Simulation summary

Crystal, Symmetry, Case, experiment, Method, Calculated electronic band gap [eV]
Pt2Cu2AsPS4, Cm, at 8 GPa, -, hybrid DFT (HSE06), 0.7
LaAgPt2Zn2, #66, -, -, DFT (PBEsol), 0.0
scheelite-type LuVO4, I41/a, +1% biaxial strain in the (110) plane, unstrained LuVO4 (I41/amd): band gap 3.8 eV (single crystal), hybrid DFT (HSE06), 4.1
Rh2Sb, #194, -, -, LDA (VWN), 0.0